Computed values

According to r2SCAN, CrLiS₂ in Fd3̄m has a mass per unit volume of 3.24 g/cm3, an E_hull (compound itself excluded from the hull) of 16 meV/atom and an atomisation energy per atom of 4.03 eV/atom. In the lab, CrLiS2 (ordered NiAs type, P-3m1) shows a density of 3.26 g/cm³ (X-ray density, X-ray diffraction).

According to r2SCAN, Sb₄Sc₂Zr₃ in P6₃/mcm has a mass per unit volume of 7.01 g/cm3, an atomisation energy per atom of 4.73 eV/atom and a density of states at the Fermi energy of 0.54 per eV per atom.

According to r²SCAN+U, As₂FeNaO₇ in P2₁ has a mass per unit volume of 3.93 g/cm3 and an E_hull (compound itself excluded from the hull) of -9 meV/atom.

According to r²SCAN+U, BaFeO₆Si₂ in P4/m has a mass per unit volume of 3.89 g/cm3 and an E_hull (compound itself excluded from the hull) of 18 meV/atom.